Calculated properties

| Compound | Space group | Case | Theory | Substitution energy [eV] |
|---|---|---|---|---|
| NaCl | Immm | Te substituting for Cl, under +0.75% of biaxial strain in the (110) plane, 1 in 16 | PBEsol | 4.08 |